DFT results

Cd1 Cl8 Li2 Pu1 (space group P2/m, No. 10) by r2SCAN+U -> mean Bader atomic volume of lithium 4.0 Å³, mean Bader atomic volume of cadmium 16.2 Å³, mean Bader atomic volume of plutonium 18.0 Å³, mean Bader atomic volume of chlorine 31.9 Å³
Cd1 F8 Rb6 (space group Fm-3m, No. 225) by r2SCAN -> mean Bader atomic volume of rubidium 25.9 Å³, mean Bader atomic volume of cadmium 14.8 Å³, mean Bader atomic volume of fluorine 17.4 Å³
C17H15ClO3S (space group P-1) by r2SCAN+rVV10 -> mean Bader atomic volume of carbon 10.1 Å³, mean Bader atomic volume of hydrogen 6.4 Å³, mean Bader atomic volume of oxygen 16.9 Å³, mean Bader atomic volume of sulfur 6.7 Å³, mean Bader atomic volume of chlorine 29.9 Å³
Co1 La1 Sn3 (space group Cmmm, No. 65) by r2SCAN -> mean Bader atomic volume of lanthanum 23.8 Å³, mean Bader atomic volume of cobalt 16.6 Å³, mean Bader atomic volume of tin 27.5 Å³